Simulation summary

WSTe (space group P-3m1) was studied in optB88-vdW, where its volume equals 22.4 Å³ per atom.

GeScSbSe2Te2 (space group I-4m2) was studied in DFT (PBE), where its volume equals 28.5 Å³ per atom.